Computed values

With r²SCAN, we obtain for Pb3Zn2S5 [R-3m] a reciprocal of the direction-averaged inverse hole effective mass of 0.277 m₀.